DFT results

crystal  symmetry  system  theory  result
Ruddlesden–Popper Ba3Zr2O7  -  -  PBEsol  a 4.189 angstrom; lattice parameter c 21.78 angstrom; theoretical density 6.139 g/cc; average distance from each atom to its closest neighbor 2.257 angstrom
WMoS3Se  R3m  -3% biaxial strain in the (0001) plane  rev-vdW-DF2  a 3.109 angstrom; lattice parameter c 38.17 angstrom; theoretical density 7.095 g/cc; average distance from each atom to its closest neighbor 2.418 angstrom; smallest first-neighbour distance of molybdenum 2.397 angstrom; largest Mo–ligand distance in the first coordination shell 2.397 angstrom